Calculated properties

- amorphous In-Ga-Zn oxide (In:Ga:Zn = 3:2:1), O atom (bonded to 2 In and 1 Ga; 3.87 Å from the defect) at an O vacancy (charge 0; the missing O was bonded to 1 In and 2 Ga; nearest metals Ga at 1.5 Å, In at 1.9 Å, Ga at 2.2 Å, Ga at 3.4 Å and Ga at 3.5 Å): LAK on r2SCAN geometries (remark: such values missed their lab check; a learned potential made the glass) nuclear quadrupole coupling constant C_Q of ¹⁷O 3.41 MHz
- In-Ga-O in the amorphous phase (In:Ga at. ratio 1:2), O atom (bonded to 1 In and 2 Ga at 1.81 to 2.21 Å), defect-free quenched configuration #6: LAK on r2SCAN geometries (remark: such values missed their lab check; a learned potential made the glass) nuclear quadrupole coupling constant C_Q of ¹⁷O 5.04 MHz